DFT results

With PBEsol, we obtain for Cu$_2$Cd$_3$P$_{10}$ (R3m, #160) a lattice parameter a of 7.386 Å, a c-axis length of 17.96 Å, a D$_{calc}$ of 4.544 g/cc, a mean NN distance of 2.274 Å, a smallest first-neighbour distance of phosphorus of 2.184 Å and a first-shell P bond distance (max.) of 2.300 Å.
With PBE, we obtain for InGaAs2 (P3m1) (-1.5% biaxial strain in the (11-20) plane) a lattice parameter a of 4.175 Å, a c-axis length of 13.70 Å, a D$_{calc}$ of 5.304 g/cc, a mean NN distance of 2.536 Å, a smallest first-neighbour distance of arsenic of 2.480 Å and a first-shell As bond distance (max.) of 2.648 Å.